Simulation summary

Task: estimate the r²SCAN+rVV10 result for the reaction O-H* + O-TiCl3* → (O)2TiCl2* + HCl (later ligand exchange; following O-H* + TiCl4 → O-TiCl3* + HCl; the grafted Ti is bonded to one O and one OH of the surface) on anatase TiO2(001) ALD starting surface with 4.7 terminal hydroxyls (OH) per nm² (1.28 nm² cell).
Answer: H-Cl distance at the transition state (a bond that the reaction forms) 1.47 Å, O-H distance at the transition state (a bond that the reaction breaks) 1.29 Å, Ti-Cl distance at the transition state (a bond that the reaction breaks) 2.68 Å and lower bound on the transition state's imaginary frequency 565 cm-1